{"formula": "Ca2TaMoO6", "sg": "P21/c", "xc": "HSE06, on the structure from r2SCAN+U", "high-frequency relative permittivity": 4.76}
{"formula": "Ca2YIr4Ge4", "sg": "I-42m", "case": "(110) surface", "xc": "r²SCAN", "surface energy [J m⁻²]": 1.4}
{"formula": "cubic Fe6Ga2B", "sg": "Fm-3m", "xc": "r²SCAN", "total magnetic moment per atom [Bohr magnetons per atom]": 1.6}
{"formula": "orthorhombic DyNi2Ga", "sg": "Pmma", "xc": "r²SCAN", "heat of formation [eV/atom]": -0.6}
{"formula": "rhombohedral ordered Cd0.8Zn0.2Te", "sg": "R3m", "xc": "r2SCAN+rVV10", "K_0 [GPa]": 44}
{"formula": "half-Heusler TaRuSb", "xc": "r2SCAN's bands fitted to HSE06's (with spin-orbit coupling)", "electronic band gap used (HSE06 hybrid functional, spin-orbit effects included) [eV]": 1.27}
{"formula": "monoclinic Nb5Se2S2", "sg": "C2/m", "xc": "r²SCAN", "lowest principal value of ρ_e-ph at 300 K from the r2SCAN functional [micro-ohm cm]": 89.13}
{"formula": "monoclinic Sr2LuBiO6", "sg": "P21/c", "xc": "r²SCAN", "G [GPa]": 73, "Young's modulus of elasticity [GPa]": 186}
{"formula": "tetragonal Sc3ZrCu2 (110)", "sg": "P4/mmm", "xc": "r²SCAN", "vacuum work function [eV]": 3.5}
{"formula": "MoMn3B4", "sg": "Pmm2", "xc": "r2SCAN, with independent particles", "thin-film extinction coefficient (k) at λ = 365 nm": 2.27, "real part of the film's complex refractive index at 365 nm": 2.85}
{"formula": "orthorhombic Zr6MnZn5 (110)", "sg": "Immm", "case": "treated as non-magnetic", "xc": "r²SCAN", "vacuum work function [eV]": 3.8}
{"formula": "rhombohedral AgAsO3", "sg": "R-3", "xc": "HSE06 with spin-orbit coupling where it matters, at 300 K", "hole density-of-states effective mass (HSE06) [mₑ]": 7.66}
{"formula": "rhombohedral CrHf4N5", "sg": "R-3m", "xc": "r²SCAN", "K_0 [GPa]": 272}
{"formula": "tetragonal zinc gallium sulfide", "sg": "P-42m", "xc": "r²SCAN", "V/N [Å^3/atom]": 21}
{"formula": "monoclinic Hf5TaC6", "sg": "C2/m", "xc": "r²SCAN", "total magnetic moment per atom [Bohr magnetons per atom]": 0.0}
{"formula": "tetragonal In2AsSe", "sg": "P4/mmm", "xc": "r²SCAN", "G [GPa]": 38, "Young's modulus of elasticity [GPa]": 97}